## the aqueous cleavage of the Si-O bond of Si(OH)3-OH by water, 3 further explicit waters, in pure water, associative path
ωB97M-V/SMD//B3LYP-D4 results
remark: this method missed its lab check; the change with temperature is unreliable
Gibbs energy of activation at 80 °C taken as the largest increase from the reactants or any preceding minimum: 103.5 kJ/mol
log10 of the reaction rate per bond in 1/s from the Eyring equation for pure water at 80 °C: -2.4
Gibbs energy of activation at 160 °C taken as the largest increase from the reactants or any preceding minimum: 118.8 kJ/mol
log10 of the reaction rate per bond in 1/s from the Eyring equation for pure water at 160 °C: -1.4

## hydroxylated α-cristobalite SiO₂(101) with 4.9 single silanols per nm², reaction O-GaMe2* + O3 → O-GaMe(CH2-OOOH)* (oxidant's insertion; following O-H* + GaMe3 → O-GaMe2* + CH4; the grafted Ga is bonded to one O and one OH of the surface), 1.63 nm² cell
transition-state theory on rev-vdW-DF2//r2SCAN+rVV10 results
remark: not checked against measurements; an electron probably moves on adsorption; one determinant describes ozone poorly; the surface has already gained unpaired spins
common logarithm of the rate constant in s⁻¹ for the adsorbed reactant to cross the barrier at 100 °C: 3.1
common logarithm of the rate constant in s⁻¹ for the adsorbed reactant to cross the barrier at 200 °C: 4.9
common logarithm of the rate constant in s⁻¹ for the adsorbed reactant to cross the barrier at 300 °C: 6.1
common logarithm of the rate constant in s⁻¹ for the adsorbed reactant to cross the barrier at 400 °C: 7.0

## amorphous oxide with a metal composition of In:Ga:Zn = 5:1:3, O atom (bonded to 1 In and 3 Zn; 3.67 Å from the defect) at an O vacancy (charge +2; the missing O was bonded to 3 In; nearest metals In at 2.3 Å, In at 2.6 Å, In at 2.6 Å, Zn at 2.9 Å and In at 2.9 Å)
r²SCAN results
remark: such values missed their lab check; a learned potential made the glass
¹⁷O C_Q: 3.04 MHz
asymmetry parameter of the nuclear quadrupole interaction: 0.47

## Rb + Sr system (two neutral atoms in free space), lowest electronic state found
scalar-relativistic r2SCAN results
energy gap between the two lowest electronic configurations found at 0.3 Å: 0.29 eV
energy gap between the two lowest electronic configurations found at 0.45 Å: 0.55 eV
energy gap between the two lowest electronic configurations found at 0.5 Å: 0.13 eV
energy gap between the two lowest electronic configurations found at 0.6 Å: 0.85 eV
energy gap between the two lowest electronic configurations found at 0.8 Å: 0.93 eV
energy gap between the two lowest electronic configurations found at 0.9 Å: 0.83 eV

## 2H-WSe2 (P63/mmc) with V on 2% of the W sites (3.2×10²⁰ cm⁻³), bulk layered crystal, periodic array of neutral dopants, at the undoped r2SCAN+rVV10 lattice, no spin-orbit coupling
r2SCAN on r2SCAN+rVV10 geometries results
remark: not checked against measurements
depth of E_F below the valence-band edge for rigid undoped-host bands with the same hole count: 0.200 eV
DOS(E_F) of the pristine host under equivalent rigid-band hole doping: 2.5e+21 per eV per cm³

## polar orthorhombic (Pca21) HfO₂, (101) film at -2% biaxial strain, uniform polarization reversal with the polar and spacer layers swapping roles
GGA-PBEsol results
remark: the same calculation in r2SCAN+rVV10 missed its lab check; real films switch at far lower fields
ideal coercive field from the steepest point of the switching energy profile, forward: 11.3 MV/cm
intrinsic E_c from the steepest slope of the path (backward): 11.3 MV/cm

## Ru(0001) (clean surface), reaction Hf(NEtMe)4 → C12H31HfN4* + H* (by C-H scission; Hf(NEtMe)4 = tetrakis(ethylmethylamido)hafnium) at a full inhibitor layer of acetylacetone (enol) (bound by Hacac → C5H7O2* + ½ H2; 2.5 per nm²), less one molecule per cell,, 1.57 nm² cell, gas at 10 Pa
transition-state theory on rev-vdW-DF2//r2SCAN+rVV10 results
remark: not checked against measurements; with estimated vibrations
common logarithm of the forward reaction rate coefficient (per second, from the adsorbed state) at 250 °C: 4.5

## dissociative electron attachment to gas-phase SbOF₃ yielding SbOF₂⁻ + F
ωB97M-V//ωB97X-D3(BJ) results
remark: not checked against measurements
thermochemical reaction threshold ΔE(0 K): -0.27 eV

## reaction TiF4(g) + 3 SiCl4(g) + 6 H2(g) → TiSi2(s) + SiF4(g) + 12 HCl(g)
rev-vdW-DF2 results
remark: this method missed its lab check, putting depositions too far uphill
ΔE_el for the reaction: 7.94 eV
reaction Gibbs energy at 200 °C with all gaseous species at partial pressures of 1 bar: 5.72 eV
reaction Gibbs energy at 300 °C with all gaseous species at partial pressures of 1 bar: 5.25 eV
reaction Gibbs energy at 400 °C with all gaseous species at partial pressures of 1 bar: 4.78 eV

## Ga-doped, O-deficient tetragonal Hf₀.₅Zr₀.₅O₂ (P42/nmc) with Ga on 6.25% of cation sites and compensating vacancies on 1.56% of O sites, clamped to the polar phase's (001) plane at -1% biaxial strain, in its own lowest orientation, one quasi-random Hf15Zr15Ga2O63 cell
r²SCAN results
remark: not checked against measurements; the tetragonal cell is distorted, and is tetragonal only on average
mean electronic dielectric constant: 4.82

## La2InGe2 (P4/mbm), r2SCAN structure
r2SCAN+SOC results
ρλ along the a axis at constant λ: 34.7 ×10⁻¹⁶ Ω m²
(ρ₀λ)_c, constant mean free path: 14.6 ×10⁻¹⁶ Ω m²
constant-mean-free-path ρλ (harmonic mean over the three principal axes): 23.8 ×10⁻¹⁶ Ω m²

## B4 ZnO, point defect Hᵢ, charge +1
r²SCAN results
Bader effective charge of an individual O atom at a distance of 1.0 Å from the defect center: -1.27 e
Bader effective charge of an individual Zn atom at a distance of 2.1 Å from the defect center: 1.22 e
Zn Bader charge averaged over 3 atoms located 2.5 Å from the center of the defect: 1.28 e
O Bader charge averaged over 3 atoms located 2.7 Å from the center of the defect: -1.27 e
O Bader charge averaged over 6 atoms located 3.3 Å from the center of the defect: -1.27 e
Bader effective charge of an individual Zn atom at a distance of 3.4 Å from the defect center: 1.28 e

## the aqueous cleavage of the Si-O bond of Si(OH)3-OSi(OH)3 (a cluster model of SiO2) by two HF, 3 further explicit waters, etchant at 1 mol/L, its parts already together, associative path
PBE0-D3(BJ)/SMD//B3LYP-D4 results
remark: this method missed its lab check
Gibbs energy of activation at 25 °C taken as the largest increase from the reactants or any preceding minimum: 50.2 kJ/mol
log10(k_Eyring/s⁻¹) per bond at 25 °C with 1 mol/L pre-associated etchant: 4.0

## aqueous Sn(OH)₃-OSn(OH)₃ + Cl⁻ reaction (Sn–O cleavage, SnO₂ cluster model), 3 further explicit waters, etchant at 1 mol/L, a path on which the metal first binds the new group
ωB97M-V/SMD//B3LYP-D4 results
remark: this method missed its lab check; includes the metal's uptake of water; the metal may hold too few waters; forms with a further bridge, which can be much lower, were left out
reactant complex (RC) electronic energy relative to infinitely separated reactants: -158.9 kJ/mol
electronic energy change from the separated reactants to the first transition state (forming the Sn-Cl bond): -137.9 kJ/mol
electronic energy of the intermediate (bond intact, new non-water ligand on the metal) relative to separated reactants: -183.2 kJ/mol
electronic energy of the tin–oxygen bond cleavage transition state (TS2) referenced to the infinitely separated reactants: -138.4 kJ/mol
electronic energy of the post-reaction complex with respect to the separated reactants: -141.4 kJ/mol

## greenockite (CdS), point defect Cr_Cd
r2SCAN+rVV10 results
unpaired electron count at charge +2: 2
unpaired electron count at charge +1: 3
unpaired electron count at charge 0: 4
Cr site-projected magnetic moment inside the PAW augmentation sphere, defect charge +2: 2.10 Bohr magnetons
Cr site-projected magnetic moment inside the PAW augmentation sphere, defect charge +1: 2.72 Bohr magnetons
Cr site-projected magnetic moment inside the PAW augmentation sphere, defect charge 0: 3.29 Bohr magnetons

## La₂O₃(0001) (hexagonal phase, clean surface), surface O atom (bonded to H and 3 La; 0.4 Å above the adsorbate-free surface's top heavy atom) beside reacted acetic acid (split into C2H3O2 (on La) and H (on O)), coverage 0.83 per nm²
r2SCAN ΔSCF on r2SCAN+rVV10 geometries results
remark: its lab check passed, but had no case like this; the substrate's O line converged slowly; other products may be lower; a little less sure, as it converged slowly
binding energy offset of the oxygen 1s photoemission peak from the substrate's own peak: 2.83 eV
final-state relaxation term in BE(O 1s) − BE(substrate O 1s): 1.42 eV